Calculations on monoclinic TaVCdBr6 [Cm] with r²SCAN+D3(BJ) yield a mean distance from V to its 6 nearest neighbours of 2.653 Å and a mean distance from Ta to its 6 nearest neighbours of 2.682 Å.

With GGA-PBEsol, we obtain for the cubic HfIrCoAl(110) surface [F-43m] (thickness t = 8.7 Å) a work function of 4.33 eV.

Calculations on the (100) surface of Ag2S3 [Fdd2] (12.0 Å film) with HISS yield a computed smallest direct gap of 2.362 eV.

With SCAN+rVV10, we obtain for orthorhombic Co2IrNi3GeSi5 [Pmm2] a net magnetic moment of 0.09 μB per atom.

With HSE, we obtain for the tetragonal Ag2AlBSe4(100) surface [I-4] (thickness t = 14.4 Å) a computed band gap of 1.51 eV.

Calculations on monoclinic FeCo3Ni2 [C2/m] with GGA-PBEsol yield a shortest distance between two atoms of 2.443 Å.

With r²SCAN+rVV10, we obtain for Mn substituting for Cd in Cd2GeAs4 [Pnma] (1 in 8) a substitution energy of -0.16 eV.

With vdW-DF-cx, we obtain for the hexagonal lutetium oxyselenide(11-20) surface [P63/mmc] (thickness t = 7.4 Å) a computed band gap of 2.18 eV.

With TM, we obtain for the cubic Mg2AuAg(110) surface [Fm-3m] (thickness t = 9.2 Å) a work function of 4.13 eV.

Calculations on tetragonal HfPd9Zn2 [P4/mmm] with r²SCAN yield a density of states within about 0.4 eV of the Fermi level of 0.758 states/eV per atom.

With r²SCAN, we obtain for a (100) slab of CaPd4In2 (with a thickness of about 8 Å, orientation given in the ordered crystal's own axes) a computed band gap of 0.00 eV.

Calculations on the (10-10) surface of Zr3Mn3Ge2Si [P-62m] (17.0 Å film) with GGA-PBEsol yield a net magnetic moment of 0.68 μB per atom.

Calculations on a neutral P interstitial in Ga3P2As [C2/m] (36-atom cell) with HSE yield a computed widest gap near the Fermi level of 0.444 eV and a computed gap between filled and empty levels of 0.000 eV.

With r²SCAN, we obtain for the (110) surface of MgZrRhIn [F-43m] (7.0 Å film) a mean distance to the nearest neighbour of 2.713 Å, a distance between the film's outermost nuclei of 6.241 Å and a shortest distance between two atoms of 2.637 Å.

Calculations on the hexagonal Zr2In(11-20) surface [P63/mmc] (thickness t = 10.0 Å) with r²SCAN+rVV10+SOC yield a density of states within about 0.2 eV of the Fermi level of 1.134 states/eV per atom.

Calculations on Sn substituting for Ga (site 3 of 7) in Ga7P5Sb2 [Cm] (1 in 21) with GGA-PBEsol yield a substitution energy of 1.24 eV.